Calculated properties

| formula | system | theory | electron affinity χ [eV] |
|---|---|---|---|
| thortveitite-type cadmium pyrovanadate | (110) face, 11.1 Å slab | PBE0 | 3.7 |